| formula | system | method | remark | result |
|---|---|---|---|---|
| amorphous Si3N4 with NH2 and NH surface densities of 4.3 and 4.3 nm⁻², respectively | surface Si atom (bonded to 3 N, and to O of the adsorbate; 2.3 Å below the adsorbate-free surface's top heavy atom) beside reacted O2 (split into O (on N) and O (on Si)), θ = 0.86 nm⁻² | PBEsol ΔSCF on r2SCAN+rVV10 geometries | its lab check passed, but had no case like this; one small patch, and a learned potential made the glass; the surface is metastable, as it has a lower form; other products may be lower | Si 2p3/2 core-level binding energy (CLBE, from the surface's pre-adsorption vacuum level, aligned to one measured peak) 105.00 eV; Si 2p3/2 relative binding energy (substrate line set to zero) -0.11 eV |
| hydrolytic scission of the Si–Si bond of the silicon model cluster Si(OH)3-SiH3 in water with assistance from ethylenediamine (EDA) | with 3 extra explicit water molecules and 1 M etchant, via an associative route | PBE0-D3(BJ)/SMD//B3LYP-D4 | this method missed its lab check; the change with temperature is unreliable | log10(k_Eyring/s⁻¹) per bond at 80 °C with 1 mol/L etchant 4.1 |